Nb₂HgZn₂Al₂Si₂ (space group Cmcm, #63) / DFT-r2SCAN / mass density: 7.14 g/cm³ / formation energy with respect to competing phases: 102 meV/atom / cohesive energy per atom: 3.90 eV/atom / electronic density of states at the Fermi level N(E_F): 0.18 per eV per atom
Pb₃Cu₈O₁₆ (space group P-4, #81) / DFT-r2SCAN / mass density: 7.42 g/cm³ / cohesive energy per atom: 3.87 eV/atom / electronic density of states at the Fermi level N(E_F): 0.342 per eV per atom
GaTiN₂ (space group P3m1, #156) / DFT-r2SCAN / mass density: 5.82 g/cm³ / formation energy with respect to competing phases: 52 meV/atom / cohesive energy per atom: 5.52 eV/atom / electronic density of states at the Fermi level N(E_F): 0.22 per eV per atom
Sc₃GaO₄ (space group R-3, #148) / DFT-r2SCAN / mass density: 4.34 g/cm³ / formation energy with respect to competing phases: 87 meV/atom / cohesive energy per atom: 6.50 eV/atom / electronic density of states at the Fermi level N(E_F): 0.06 per eV per atom
Mg2TcO4 (space group Imm2) / DFT-r2SCAN / mass density: 4.59 g/cm³ / formation energy with respect to competing phases: -6 meV/atom / cohesive energy per atom: 5.43 eV/atom
Y₂Pt₃Si (space group P-1, #2) / DFT-r2SCAN / mass density: 11.38 g/cm³ / formation energy with respect to competing phases: 19 meV/atom / cohesive energy per atom: 6.27 eV/atom / electronic density of states at the Fermi level N(E_F): 0.38 per eV per atom
Sb₄Po₄SeS (space group P2/m, #10) / r2SCAN+D4 / mass density: 7.49 g/cm³ / formation energy with respect to competing phases: 3 meV/atom / electronic density of states at the Fermi level N(E_F): 0.00 per eV per atom
W6Fe7 (space group R-3m) / r2SCAN+rVV10 / mass density: 14.56 g/cm³ / cohesive energy per atom: 6.41 eV/atom / electronic density of states at the Fermi level N(E_F): 0.87 per eV per atom
Si₅C₂F₁₂ (space group P-43m, #215) / rev-vdW-DF2 / mass density: 2.19 g/cm³ / formation energy with respect to competing phases: 40 meV/atom
Mg₄Co₅Ru₃ (space group P-6m2, #187) / DFT-r2SCAN / mass density: 6.75 g/cm³ / formation energy with respect to competing phases: 146 meV/atom / cohesive energy per atom: 4.04 eV/atom / electronic density of states at the Fermi level N(E_F): 0.83 per eV per atom
SrMnWO₆ (space group P2₁/m, #11) / r2SCAN+U / mass density: 5.29 g/cm³ / formation energy with respect to competing phases: 132 meV/atom
NiNbF₈ (space group P-1, #2) / r2SCAN+U+rVV10 / mass density: 3.98 g/cm³ / formation energy with respect to competing phases: 17 meV/atom